Simulation summary

RPBE ΔSCF on r2SCAN+rVV10 geometries run on bare Rh(111) surface, surface Rh atom (bonded to 9 Rh, and to C of the adsorbate; level with the adsorbate-free surface's top heavy atom; one of 3 alike) beside reacted GaMe3 (split into CH3Ga (on Rh) and 2 × CH3 (on Rh)), adsorbed at an areal density of 1.01/nm² (remark: its lab check passed, but had no case like this; other products may be lower) finished: Rh 3d5/2 BE (vs. EF, one-point calibration to experiment) = 306.96 eV, Rh 3d5/2 binding energy shift relative to the substrate peak = -0.26 eV